CoCuAl2 (P4/mmm)
functional: DFT-PBEsol
stiffness matrix element C12: 106.7 GPa
stiffness matrix element C13: 141.6 GPa
stiffness matrix element C33: 187.9 GPa
stiffness matrix element C44: 126.6 GPa

Al3Ag (C2/m), (001) surface, 5.0 Å thick layer
functional: vdW-DF-cx
electron work function: 4.12 eV

ordered In0.75Ga0.25Se, Sn incorporated on the In sublattice (site 3 of 3) in a sheet, 8.33% Sn substitution
functional: DFT-PBEsol
electron work function: 4.15 eV

Cu7Ni5Al4 (P-43m)
functional: PET-OMat-S (machine-learned potential)
volume per atom: 11.9 Å³ per atom